PBEsol predicts that Ti2MoWAg6Al6 (Fmmm) (+1.2% uniaxial strain along [010]) has a longest distance from Al to its first shell of neighbours of 2.913 Å and a mean transverse strain of -0.408 %.
HSE06 gives Rb₂Al₂Se₃S (P1) (pressure: 4 GPa) a longest distance from Al to its first shell of neighbours of 2.372 Å and a change in volume of -17.03 %.
r²SCAN predicts that intermetallic CoNiCu₄Al₄ (Cm) (pressure: 1.5 GPa) has a longest distance from Al to its first shell of neighbours of 3.015 Å and a change in volume of -1.062 %.
r²SCAN gives gallium aluminum phosphide (Ga₂Al₃P₅) (Cm) (uniaxial [100] strain of +1.5%) a longest distance from Al to its first shell of neighbours of 2.385 Å and a mean transverse strain of -0.296 %.
PBEsol gives yttrium scandium aluminum nitride (YScAl₄N₆) (Pm) (uniaxial [001] strain of +2.4%) a longest distance from Al to its first shell of neighbours of 2.301 Å and a mean transverse strain of -0.338 %.
r²SCAN predicts that intermetallic Ta₂IrAl₅ (C2/m) (uniaxial [010] strain of +1.2%) has a longest distance from Al to its first shell of neighbours of 2.839 Å and a mean transverse strain of -0.294 %.
r²SCAN gives TiTaPt2AlCu3 (Pmm2) (-2% biaxial strain in the (001) plane) a longest distance from Al to its first shell of neighbours of 2.823 Å and a strain normal to the (001) plane of 3.078 %.
PBEsol gives intermetallic Cr₄Al₁₁ (P1̄) (uniaxial [100] strain of +1.2%) a longest distance from Al to its first shell of neighbours of 3.250 Å and a mean transverse strain of -0.202 %.
r²SCAN gives Ti5Ni3Pd3Al (Imm2) a longest distance from Al to its first shell of neighbours of 2.581 Å.
r²SCAN predicts that In2AlPAs2 (Pm) (+1% uniaxial strain along [001]) has a longest distance from Al to its first shell of neighbours of 2.556 Å and a mean transverse strain of -0.216 %.
r²SCAN gives HfZr₂CoNi₂Al₃ (Amm2) a longest distance from Al to its first shell of neighbours of 3.005 Å.
PBEsol predicts that Fe5Al6 (Immm) (-1% biaxial strain in the (010) plane) has a longest distance from Al to its first shell of neighbours of 3.217 Å and a strain normal to the (010) plane of 1.028 %.
r²SCAN predicts that In2Al2NAs3 (Pmm2) (-2% uniaxial strain along [001]) has a longest distance from Al to its first shell of neighbours of 1.898 Å and a mean transverse strain of 0.710 %.
r²SCAN predicts that intermetallic Ti₂Mo₈AlNi (P1̄) (pressure: 6 GPa) has a longest distance from Al to its first shell of neighbours of 3.158 Å and a change in volume of -2.715 %.
r²SCAN gives aluminum bismuth oxide (AlBiO₃) (C2/m) ((001)-plane biaxial strain: +1%) a longest distance from Al to its first shell of neighbours of 1.987 Å and a strain normal to the (001) plane of -0.931 %.
r²SCAN gives Hf₇AlC₂N₂ (Pmm2) ((001)-plane biaxial strain: -1.5%) a longest distance from Al to its first shell of neighbours of 2.076 Å and a strain normal to the (001) plane of 0.995 %.
HSE06+D3 predicts that gallium aluminum sulfide (GaAlS₃) (Cmc2₁) has a longest distance from Al to its first shell of neighbours of 2.488 Å.
r²SCAN predicts that intermetallic CoNiAl₁₂ (P1̄) (uniaxial [001] strain of +2.4%) has a longest distance from Al to its first shell of neighbours of 3.029 Å.
r²SCAN predicts that Al₄NAs₃ (Amm2) has a longest distance from Al to its first shell of neighbours of 2.356 Å.
HSE06 predicts that copper silver aluminum telluride (CuAgAl₂Te₄) (P1) ((001)-plane biaxial strain: +1%) has a longest distance from Al to its first shell of neighbours of 2.827 Å and a strain normal to the (001) plane of -0.740 %.
PBEsol predicts that cobalt aluminum germanide (Co₄Al₃Ge) (Pmmm) (uniaxial [001] strain of -3%) has a longest distance from Al to its first shell of neighbours of 2.974 Å and a mean transverse strain of 1.259 %.
HSE06 gives AlGaS₂Te (Pmm2) a longest distance from Al to its first shell of neighbours of 2.563 Å.
r²SCAN predicts that intermetallic TiNbW₂Al₁₂ (Pmmm) (uniaxial [100] strain of +1.5%) has a longest distance from Al to its first shell of neighbours of 2.866 Å and a mean transverse strain of -0.427 %.
r²SCAN gives tungsten aluminum oxide (WAlO₄) (Cmmm) (uniaxial [010] strain of -1.5%) a longest distance from Al to its first shell of neighbours of 1.904 Å and a mean transverse strain of 0.342 %.